DFT results

Task: estimate the PBEsol result for a neutral S-on-Pd antisite (S<sub>Pd</sub>) in LaPd<sub>3</sub>S<sub>4</sub> (space group Pm-3n) (32 atoms per supercell).
Answer: theoretical gap between the highest occupied and lowest unoccupied levels 0.000 eV

Task: estimate the LDA result for a Sn substitutional on Al (Sn<sub>Al</sub>) in Ti<sub>5</sub>ZnAl<sub>2</sub> (space group C2/m) (1 out of 8) (remark: doubtful: it includes the strain energy of another functional's geometry).
Answer: substitutional energy 0.30 eV

Q: What does BEEF-vdW give for Y<sub>2</sub>CuAl<sub>3</sub> (space group P6<sub>3</sub>/mmc)?
A: The DOS within ~0.4 eV of E<sub>F</sub> is 0.645 states/eV per atom.

Task: estimate the r2SCAN result for SrCa<sub>2</sub>Au<sub>3</sub> (110) (space group P4/mmm) (10.3 Å thick layer).
Answer: E<sub>surf</sub> 0.65 J/m²

Q: What does PBEsol give for the (001) surface of NbNiB2 (space group Pnma) (12.2 Å film)?
A: The E<sub>surf</sub> is 3.29 J/m².

Q: What does HSE06 give for a Pb substitutional on Ta (Pb<sub>Ta</sub>) in ScTa<sub>2</sub>Fe<sub>9</sub> (space group C2/m) (1 out of 6) (remark: doubtful)?
A: The substitutional energy is 0.47 eV.

Task: estimate the rev-vdW-DF2 result for ordered MoS<sub>0.5</sub>Te<sub>0.75</sub>Se<sub>0.75</sub> (space group Pm) (remark: doubtful: it includes the strain energy of another functional's geometry).
Answer: heat of formation -0.58 eV per atom

Q: What does r2SCAN give for Fe<sub>6</sub>Co (110) (space group I4/mmm) (5.9 Å thick layer)?
A: The work function is 4.91 eV.

Task: estimate the HSE06 result for a neutral Ta-on-Zn antisite (Ta<sub>Zn</sub>) in Ta<sub>2</sub>MoZn (space group P4/mmm) (32-site supercell, all Δμ = 0 relative to the elemental phases) (remark: doubtful: it includes the strain energy of another functional's geometry).
Answer: formation enthalpy 0.48 eV

Task: estimate the MACE-MPA-0 (machine-learned potential) result for a neutral Pt vacancy (next to 8 Ni and 4 Pt) in Fe2Pt5Ni5 (space group C2/m) (36-atom cell, from the pure elements).
Answer: formation enthalpy 1.45 eV

Q: What does LDA give for As substituting for S (site 1 of 2) in 3R-MoS2 (space group R3m) (3.12% As)?
A: The theoretical max. energy gap near E<sub>F</sub> is 0.640 eV and the theoretical gap between the highest occupied and lowest unoccupied levels is 0.000 eV.

Q: What does HSE06 give for a neutral Ba vacancy (next to 4 Ga and 8 Pt) in Ba2Pt3Ga (space group Pmm2) (24-atom cell)?
A: The DOS within ~0.4 eV of E<sub>F</sub> is 0.404 states/eV per atom.